Calculated properties

| crystal | symmetry | functional | mean atomic volume [Å^3/atom] |
|---|---|---|---|
| Fe3Cd2 intermetallic | R-3m | DFT (r2SCAN) | 15.9 |
| Hf4NbC5 | R-3m | DFT (r2SCAN) | 12.2 |